Computed values

## body-centered cubic columbium (110), 7.0 Å slab
GGA-PBE results
specific surface energy: 2.09 J m⁻²
measured: Nb (Im-3m): mean surface energy 2.1 J/m² (high temperature, printed temperature unit doubtful)

## WSiC2 (P6_3mc), Ga atom occupying a Si lattice site (Ga_Si), substituted fraction x = 1/8
r2SCAN+D3(BJ)-ATM+SOC results
DOS within ~0.4 eV of EF: 0.348 states/eV per atom

## MoW5 (010) (Cmmm), 13.5 Å slab
LDA results
DOS within ~0.2 eV of EF: 0.651 states/eV per atom

## NbWS4 (P-6m2), Sc atom occupying a Nb lattice site (Sc_Nb), substituted fraction x = 1/4
GGA-PBE results
remark: doubtful: it includes the strain energy of another functional's geometry
substitution energy E_sub: -0.08 eV

## Cd2Zn2Se3Te (Cm)
Stillinger-Weber (force field) results
wavenumber of the lowest-lying optical phonon at the Brillouin zone centre (negative if imaginary): 65.75 cm-1

## Nb4NiSi (P4/mcc), Pt atom occupying a Ni lattice site (Pt_Ni), substituted fraction x = 1/4
MACE-MPA-0 (machine-learned potential) results
substitution energy E_sub: -0.57 eV

## MnCu5 (001) (P2/m), 6.3 Å slab
LDA (VWN) results
magnetic moment per atom: 0.64 μB per atom

## NiAl (nickel monoaluminide) (R-3m), Cd atom occupying an Al lattice site (Cd_Al), substituted fraction x = 1/16
GGA-PBE results
DOS within ~0.4 eV of EF: 0.522 states/eV per atom